Simulation summary

Vacancy-mediated migration of antimony in hexagonal zirconium (Zr) [P6$_{3}$/mmc, No. 194] (replacing zirconium, with a zirconium-site vacancy as its partner) was studied in DFT-r2SCAN, where its local magnetic moment on Sb in the transition state equals 0 μ_B, its defect relaxation volume in the saddle-point configuration equals -10.2 Å^3 and its closest Sb-Zr contact in the saddle-point configuration equals 2.88 Å.